DFT results

When the transition state of the gas-phase protolysis Cu(dmap)2 + CH3CH(CH3)OH → Cu(CH3CH(CH3)O)(dmap) + Hdmap (doublet path; Hdmap: 1-dimethylamino-2-propanol, dmap: 1-dimethylamino-2-propoxide) is calculated with ωB97X-D3(BJ), the r_H–O (forming bond) is 1.12 Å and the Mayer bond order between the bond-forming H and O atoms is 0.62.
We ran HSE06 on interstitial H near the interface of HfO2 on In-terminated InP(001) (6.2 Å into the InP from interface 2, the lower cation-terminated (001) face of InP against HfO2, bonded to 1 P at charge +1, bonded to 1 In at charge -1) (remark: one site in one model; its depth differs with its charge) and found that its total spin magnetization in charge state +1 is 0.00 μB, its shortest bond distance from the H atom, to a neighbouring P, charge state +1 is 1.418 Å and its IAO atomic charge of H for the defect in charge state +1 is -0.02 e.
When GaAs (space group F-43m) doped with 6.9×10²⁰ cm⁻³ Tl occupying 3.12% of the Ga sublattice (neutral dopants arranged periodically, fixed undoped r2SCAN cell, without spin-orbit interaction) is calculated with TASK on r2SCAN geometries (remark: not checked against measurements), the number of mobile carriers per dopant in the bands of the host is 0.00.
We ran r2SCAN on a Ga atom (bonded to 4 O; 3.49 Å from the defect) at an O vacancy with one H 2.6 Å away (charge -1; as H on metal; the missing O was bonded to 3 Ga; the metals nearest to the vacant site are Ga at 1.4 Å, Ga at 1.6 Å, Ga at 2.2 Å, Ga at 3.4 Å and Zn at 3.4 Å) in amorphous Ga-Zn oxide (Ga:Zn = 2:1) (remark: not checked against measurements; a learned potential made the glass; metals trap two of the electrons; without the cell's charged background, about 0.2 eV higher per unit of positive charge; with the core hole its sign may differ) and found that its Ga 1s XPS binding energy shift (initial-state approximation) referenced to the mean of all Ga sites in the defect-free film is -0.10 eV and its initial-state Ga 1s core-level binding energy shift relative to the same atom in the defect-free structure is -0.31 eV.